Simulation summary

| crystal | symmetry | system | functional | remark | Hall carrier concentration nH at 295 K (from the magnitude of the mean RH) [×10²² cm⁻³] | Hall mobility per nm of mean free path at 295 K [cm² V⁻¹ s⁻¹] |
|---|---|---|---|---|---|---|
| Pt2CuAl | P4/mmm | r2SCAN structure | r2SCAN + Boltzmann transport with a constant mean free path | this method missed its lab check | 1.14 | 2.71 |
| LaIrP | I41md | r2SCAN structure | PBEsol + Boltzmann transport with a constant mean free path | the same calculation in r2SCAN missed its lab check | 3.13 | 1.02 |